TiLi2K2Se4 [C222], sheared by +2.25% between the [100] and [001] axes; vdW-DF; calculated band gap: 1.7 eV